First-principles data

Crystal & Space group & Method & Result \\
\hline
Cu4ZnCdSi2S4Se4 & P1 & PET-MAD-S 1.6+D3(BJ) (machine-learned potential) & Voigt–Reuss–Hill shear modulus 27.84 GPa; VRH-averaged elastic modulus E 74.35 GPa; maximum zone-centre vibrational frequency of the computational cell 491.6 cm⁻¹; mixing enthalpy with respect to C2 Cu₂ZnSiS₂Se₂ and C2 Cu₂CdSiS₂Se₂ 5.568 meV per atom; Poisson's ratio (Voigt–Reuss–Hill average) 0.335; longitudinal sound velocity vl (polycrystalline) 4.782 km/s \\
Rb₃AuBr₂ (rubidium gold bromide) & Immm, no. 71 & r2SCAN meta-GGA & Voigt–Reuss–Hill shear modulus 6.49 GPa; VRH-averaged elastic modulus E 16.71 GPa; Poisson's ratio (Voigt–Reuss–Hill average) 0.287; longitudinal sound velocity vl (polycrystalline) 2.313 km/s; transverse sound velocity vt of the polycrystalline aggregate 1.264 km/s; θD from the mean sound velocity 121.0 K \\
intermetallic ScPd₄Ga₂Al & R-3m, no. 166 & PET-OMat-S (machine-learned potential) & Voigt–Reuss–Hill shear modulus 35.11 GPa; VRH-averaged elastic modulus E 96.54 GPa; C11 197.5 GPa; C12 109.8 GPa; C13 93.26 GPa; C33 175.4 GPa \\
Al₂GaIn₅N₄P₄ & Pm, no. 6 & PET-OMAD-S (machine-learned potential) & Voigt–Reuss–Hill shear modulus 41.61 GPa; VRH-averaged elastic modulus E 109.0 GPa; maximum zone-centre vibrational frequency of the computational cell 685.1 cm⁻¹; mixing enthalpy with respect to R3m Ga₃AlN₂P₂ and R3m In₃AlN₂P₂ -35.27 meV per atom; Poisson's ratio (Voigt–Reuss–Hill average) 0.309; empirically predicted hardness HV 6.283 GPa \\